{"compound": "MgAl2O4", "space_group": "P2/c", "measured": "MgAl2O4 (Fd-3m): shear modulus 112 GPa (ceramic, 298 K, dense, grain size 10 um); MgAl2O4 (spinel, Fd-3m): Young's modulus 272 GPa (293 K)", "method": "r2SCAN", "shear modulus of elasticity [GPa]": 131, "Young's modulus [GPa]": 327}
{"compound": "RbNaLiAlAs2(100) surface", "space_group": "Pbcm", "method": "HSE06, as a correction to r2SCAN+rVV10", "ionisation energy calculated with HSE06 [eV]": 1.67, "EA (HSE06, most stable surface) [eV]": -0.68}
{"compound": "Al7Ta16NbO48", "space_group": "Cmmm", "method": "r2SCAN", "atomic volume [Å³ per atom]": 10.8}
{"compound": "PbAs4O12", "space_group": "R-3", "method": "r2SCAN", "shear modulus of elasticity [GPa]": 37, "Young's modulus [GPa]": 92}
{"compound": "Sr9Y2Bi2Se9", "space_group": "C2/m", "method": "r2SCAN", "atomic volume [Å³ per atom]": 31.1}
{"compound": "Ba2V3O8", "space_group": "Pba2", "method": "r2SCAN+U", "net magnetic moment μ [μB/atom]": 0.23}
{"compound": "Ta2Re2C2N", "space_group": "P63/mmc", "system": "rich: C", "method": "r2SCAN", "surface energy of the most stable facet and termination in the C-rich limit [J m⁻²]": 3.05, "C-rich-limit work function ϕ of the energetically favoured termination of the easiest-to-form face [eV]": 4.60}
{"compound": "MgZn(CN2)2", "space_group": "I212121", "method": "r2SCAN", "shear modulus of elasticity [GPa]": 20, "Young's modulus [GPa]": 55}
{"compound": "K2WO(O2)F4", "space_group": "Cmc21", "method": "HSE06", "computed E_gap [eV]": 5.22}
{"compound": "CoTi3O7", "space_group": "P-1", "method": "r2SCAN", "overpotential for the oxygen evolution reaction (OER) [V]": 0.55, "free energy change from *OH to *O [eV]": 1.30, "OH adsorption free energy [eV]": 1.39, "absolute deviation of ΔG_O − ΔG_OH from 1.6 eV [eV]": 0.30}
{"compound": "NdAgCl4(100) surface", "space_group": "I41/a", "method": "r2SCAN+rVV10", "surface energy per unit area [J m⁻²]": 0.34}
{"compound": "cubic BaNbO3(100) surface", "system": "slab: large", "method": "r2SCAN", "H adsorption energy (r2SCAN) [eV]": -0.41}
{"compound": "AlGe2VO8", "space_group": "Cmmm", "method": "r2SCAN+rVV10", "E_f [eV atom⁻¹]": -2.36}
{"compound": "V2MoO8", "space_group": "P21/m", "method": "r2SCAN+U", "net magnetic moment μ [μB/atom]": 0.00}
{"compound": "LuScO3", "space_group": "Ibca", "method": "r2SCAN", "E_f [eV atom⁻¹]": -3.84}
{"compound": "InPaN2", "space_group": "R-3m", "method": "r2SCAN", "net magnetic moment μ [μB/atom]": 0.00}